HfTi2N3 [P4/nmm], O substituting for N (next to 6 Ti), 1 in 24 | HSE03 | density of states within about 0.4 eV of the Fermi level: 0.328 states/eV per atom
Cu₂HgSe₄Sn [#38] | r²SCAN | density of states within about 0.4 eV of the Fermi level: 0.295 states/eV per atom
Pt3B [P2221], Al substituting for B, 1 in 8 | HISS | density of states within about 0.4 eV of the Fermi level: 0.340 states/eV per atom
Ag₂Al₃Sr [#191] | OFR2 | density of states within about 0.4 eV of the Fermi level: 0.284 states/eV per atom
CuMgSi [#157], Ge_Si defect (next to 6 Cu and 3 Mg), substituted fraction x = 1/9 | r²SCAN | density of states within about 0.4 eV of the Fermi level: 0.375 states/eV per atom
AsCo₂Cu₂Lu₂P₃ [#5] | SOGGA | density of states within about 0.4 eV of the Fermi level: 0.376 states/eV per atom
MgNiSi [P4/nmm], Al substituting for Ni, 1 in 8 | r2SCAN+rVV10 | density of states within about 0.4 eV of the Fermi level: 0.446 states/eV per atom
ScTiO [P4/nmm], neutral O vacancy, 24-atom cell | r²SCAN | density of states within about 0.4 eV of the Fermi level: 0.773 states/eV per atom
Ba₂IrO₄ [#139], Sn_Ir defect, substituted fraction x = 1/5 | SOGGA | density of states within about 0.4 eV of the Fermi level: 0.393 states/eV per atom
La9ScSn2 [P4/mmm], Ga substituting for Sn, 1 in 4 | HSE06 | density of states within about 0.4 eV of the Fermi level: 1.052 states/eV per atom
Ca₂CuP₃Pt₇ [#119], V_Ca (q = 0) defect, 26 atoms/cell | LDA | density of states within about 0.4 eV of the Fermi level: 0.482 states/eV per atom
MnPd [#123] | PBEsol (remark: not the ground state) | density of states within about 0.4 eV of the Fermi level: 0.554 states/eV per atom | spin polarisation near the Fermi level: -45.02 % | largest spin moment on one atom: 3.848 μB | magnetocrystalline anisotropy (positive for an easy axis): 0.001 meV/atom | magnetocrystalline anisotropy per volume (positive for an easy axis): 0.010 MJ/m³ | orbital moment of the most magnetic element: 0.009 μB [observed: MnPd (CuAuI type, P4/mmm): ordered moment 4.4 μB (for Mn, 298 K, neutron diffraction)]